Simulation summary

- barium diuranate (space group I41/amd, tetragonal): AMSET without the carriers' screening of phonons (r²SCAN's bands fitted to HSE06's, with spin-orbit coupling) mobility of electrons at 900 K by AMSET 0.0 cm²/(V s), peak power factor with electrons at 900 K by AMSET 0.6 μW/(cm K²), Seebeck coefficient with 10¹⁹ electrons per cm³ at 900 K by AMSET -657 μV/K, peak figure of merit with electrons at 900 K for an assumed lattice 0.06, mobility of electrons at 900 K by AMSET along the second-best axis 0.0 cm²/(V s), rate at which polar phonons scatter electrons in the pure crystal at 900 K 2408.7 per ps